Calculated properties

Compound & Space group & Method & Debye temperature from elastic wave velocities [K] \\
\hline
ordered Mo0.5W0.5Pd2 & Pmmn & PET-OMat-S (machine-learned potential) & 354.0 \\